DFT results

| formula | case | theory | remark | ΔSBH for electrons (positive = increase in effective work function) [eV] |
|---|---|---|---|---|
| Y on Hf's site in a stack of monoclinic HfO2(010) between TiN(001) electrodes with 3.7 more O per nm² | 2.8 Å from the electrode's outer plane at interface 1, at a site bonded to 6 O, 9.4×10¹³ per cm² | HSE06 hybrid DFT | one site in one model; only its sign was checked against measurements | 0.26 |
| H replacing O in the TiN(001) / a-Ta2O5 / TiN(001) stack with 5.2 O atoms per nm² in excess | 2.3 Å from the outermost electrode layer at interface 1, site with 1 Ta + 1 Ti nearest neighbours, areal density 8.6×10¹³ cm⁻² | LAK | one site in one model; the defect moves or rebonds away from this site; includes a wider rearrangement of the stack; only its sign was checked against measurements | -0.15 |
| La on Ti's site in a stack of amorphous HfO2 and amorphous SiO2 between TiN(001) electrodes with 1.7 more O per nm² | 0.6 Å from the electrode's outer plane at interface 1 (with the amorphous HfO2), at a site bonded to 5 N + 1 O, 8.6×10¹³ per cm² | HSE06 hybrid DFT | one site in one model; only its sign was checked against measurements | -0.09 |
| substitutional Hf at the Al site in an amorphous Al2O3 stack between Mo(110) electrodes with 6.2 extra O/nm² | 2.3 Å from the electrode's outermost atomic layer at interface 1, bonded to 5 O, 8.9×10¹³ cm⁻² | r2SCAN meta-GGA | one site in one model; only its sign was checked against measurements | -0.06 |